Simulation summary

Formula & Space group & Case & Method & Remark & Maximum zone-center phonon frequency (no LO-TO splitting) [cm-1] \\
\hline
Hf2CrIn & P4/mmm & +2.4% uniaxial strain along [100], other dimensions held & r2SCAN & doubtful: differences from other cells or methods may come from unequal k-meshes, smearings or other settings; without LO-TO splitting & 212 \\